crystal	symmetry	theory	result
AcTe₃	Cmcm	vdW-DF-cx	net spin moment 0.00 Bohr magnetons per atom
BiSnNb2S4	R-3m	r²SCAN+rVV10	formation energy from the elements -0.96 eV per atom